Computed values

- GaCuHf4C2 (P-6m2): r²SCAN bandwidth of hyperbolic dispersion 0.00 eV, mean interband ε″ (800–2500 nm) 35